First-principles data

Formula; Case; Method; Remark; ¹⁷O NMR quadrupolar coupling parameter C_Q [MHz]
non-crystalline InGaZnO₄; "O atom (bonded to 2 In, 1 Ga and 1 Zn; 3.77 Å from the defect) at interstitial H (charge -1; as H on metal; nearest metals Zn at 1.6 Å, Zn at 1.7 Å, Ga at 2.5 Å, Ga at 2.8 Å and In at 3.5 Å)"; HSE06 on r²SCAN geometries; "such values missed their lab check; a learned potential made the glass; usually not the lowest form at this charge; includes a lasting rearrangement of the glass"; 3.44